rhombohedral Y5P4Sb (11-20) surface [R-3m, no. 166], 6.0 Å film; r²SCAN; average DOS within approximately ±0.2 eV of the Fermi level 0.398 states/eV per atom
rhombohedral AgSb2Te4 [R-3m, no. 166], ultrathin sheet, 2 layers; r²SCAN; average DOS within approximately ±0.2 eV of the Fermi level 0.426 states/eV per atom
trigonal SnPd3Mg2 (10-10) surface [P-3m1, no. 164], 11.7 Å film; AM05; average DOS within approximately ±0.2 eV of the Fermi level 0.369 states/eV per atom
tetragonal Sn2Ta (1 0 1) surface [I4/mcm, no. 140], 4.3 Å film; r2SCAN+SOC (remark: doubtful: the cells may differ in a second way, such as a distortion that only some of them made, so their differences needn't come from the stated change); average DOS within approximately ±0.2 eV of the Fermi level 0.698 states/eV per atom
hexagonal Ni2Fe (10-10) surface [P-62m, no. 189], 5.9 Å film; r²SCAN; average DOS within approximately ±0.2 eV of the Fermi level 0.899 states/eV per atom; degree of spin polarisation around EF -69.12 %; largest atomic spin magnetic moment 3.101 μ_B
orthorhombic Au2NiLa [Cmcm, no. 63]; OFR2; average DOS within approximately ±0.2 eV of the Fermi level 0.535 states/eV per atom
trigonal GaCu4Pt [P-3m1, no. 164]; AM05; average DOS within approximately ±0.2 eV of the Fermi level 0.330 states/eV per atom
monoclinic VZr2Te6 [C2/m, no. 12], ultrathin sheet, 1 layer; r2SCAN+rVV10; average DOS within approximately ±0.2 eV of the Fermi level 0.347 states/eV per atom; degree of spin polarisation around EF 54.13 %; largest atomic spin magnetic moment 1.918 μ_B
ScAgGa [P-62m], (10-10) surface, 19.2 Å film; HSE06 (remark: doubtful); average DOS within approximately ±0.2 eV of the Fermi level 0.346 states/eV per atom
orthorhombic AlTaB (1 0 0) surface [Cmcm, no. 63], 9.9 Å film; r²SCAN; average DOS within approximately ±0.2 eV of the Fermi level 0.533 states/eV per atom
LaAgCu [C2/m]; r²SCAN; average DOS within approximately ±0.2 eV of the Fermi level 0.640 states/eV per atom
TaWS2Se2 [Cm], sheet, 1 layer; r2SCAN+SOC; average DOS within approximately ±0.2 eV of the Fermi level 0.406 states/eV per atom
Cs3PtO4 [I4/mmm], (100) surface, 16.8 Å film; HSE06 (remark: doubtful: the cells may be in different spin or electronic states, so their differences needn't come from the stated change); average DOS within approximately ±0.2 eV of the Fermi level 0.602 states/eV per atom
trigonal Al2MoTi3 [P-3m1, no. 164]; r2SCAN+rVV10; average DOS within approximately ±0.2 eV of the Fermi level 0.392 states/eV per atom
eta-Mn3N2 (1 1 0) surface [I4/mmm, no. 139], 4.0 Å film; r²SCAN (remark: not the ground state); average DOS within approximately ±0.2 eV of the Fermi level 0.581 states/eV per atom; degree of spin polarisation around EF 53.90 %; largest atomic spin magnetic moment 3.742 μ_B
MgVN2 [R-3m]; r2SCAN+SOC; average DOS within approximately ±0.2 eV of the Fermi level 0.222 states/eV per atom; largest atomic spin magnetic moment 0.994 μ_B; maximum magnitude of the site-projected orbital moment 0.009 μ_B